First-principles data

Hf2V3Pt (space group R-3m) (+1.5% uniaxial strain along [0001]) was studied in OFR2, where its density of states within about 0.2 eV of the Fermi level equals 0.785 states/eV per atom, its energy relative to the unstrained cell equals 2.425 meV/atom and its uniaxial stress, positive in tension equals 3.526 GPa.

orthorhombic La₂CuAuZn₄SnGe (space group Amm2, #38) was studied in HSE06, where its computed band gap equals 0.0 eV.

Within r2SCAN+rVV10, trigonal Hf₂SnZrSe₈ (space group P3m1, #156) is found to have a volume of 26 Å³ per atom.

orthorhombic Bi₂SiO₅ (space group Cmc2₁, #36) (uniaxial strain ∥ [100]: -2%) was studied in DD-r2SCANH, where its computed smallest direct gap equals 4.678 eV.